First-principles data

Task: estimate the vdW-DF-cx result for post-perovskite magnesium metagermanate (biaxially strained by -1% in the (010) plane).
Answer: elastic strain energy 2.934 meV per atom and mean biaxial stress (tension positive) -4.662 GPa

Task: estimate the LDA result for Bi₂Se₂IBr (space group Pm) (under uniaxial strain of +2.4% in the [001] direction, other dimensions fixed).
Answer: elastic strain energy 2.497 meV per atom and uniaxial stress σ (positive in tension) 1.090 GPa

Task: estimate the PBEsol result for SrCdBiF (space group P4/nmm) (-2% uniaxial strain along [110]).
Answer: elastic strain energy 1.353 meV per atom and uniaxial stress σ (positive in tension) -0.922 GPa

Q: What does CHGNet 0.3.0 (machine-learned potential) give for Co₃Al₂Ge₂ (space group Immm) (biaxially strained by +0.5% in the (100) plane)?
A: The elastic strain energy is 0.284 meV per atom and the mean biaxial stress (tension positive) is 0.707 GPa.